## product complex of the gas-phase abstraction Co(tmeda)Cl2 + O → Co(CH3N(CH2)CH2CH2N(CH3)CH3)Cl2 + OH, quartet; tmeda: tetramethylethylenediamine
ωB97M-V//ωB97X-D3(BJ) results
remark: not checked against measurements
enthalpy at 298 K relative to the separated reactants: -315.5 kJ/mol

## pristine InP(110), recoil ejection of P from the surface, P held by 3 P-In bonds to the surface, 0.01 Å below the outermost atom, knocked at 50° to the outward normal with a random open azimuth, 6.967 eV recoil, single trajectory, 1.47 nm² slab cell, 0 K
r2SCAN molecular dynamics results
force pulling the P back (at 12.78 fs): -0.47 eV/Å
force pulling the P back (at 24.53 fs): 0.41 eV/Å
force pulling the P back (at 37.75 fs): 1.75 eV/Å
force pulling the P back (at 50.39 fs): 1.64 eV/Å
force pulling the P back (at 67.21 fs): 1.24 eV/Å
force pulling the P back (at 92.42 fs): 0.69 eV/Å